We ran HSE03 on MgAgScTe3 in Cm, monoclinic and found that its calculated band gap Eg is 2.06 eV. We ran r²SCAN+rVV10 on SrYAgSe3 in Cmcm and found that its calculated Eg^dir is 1.950 eV. We ran PBEsol on silver (Ag) in R-3m, rhombohedral and found that its phonon contribution to the basal-plane electrical resistivity at 300 K is 1.990 μΩ-cm, its phonon-limited resistivity along the c axis at 300 K is 1.880 μΩ-cm, its electron-phonon mass enhancement parameter λ is 0.142 and its mean free path of electrons at 300 K is 45.50 nm. In the lab, Ag (Fm-3m) shows an electron–phonon coupling constant of 0.1 (point-contact (transport-like) lambda, free-electron model, point-contact spectroscopy). In the lab, Ag (cubic, Fm-3m) shows a resistivity of 1.59 μΩ cm (293 K). In the lab, Ag (fcc, Fm-3m) shows a resistivity of 1.62 μΩ cm (293 K). When Li2InAlSe2S2 in C2, monoclinic is calculated with r²SCAN+D3(BJ), the formation energy per atom is -1.26 eV/atom.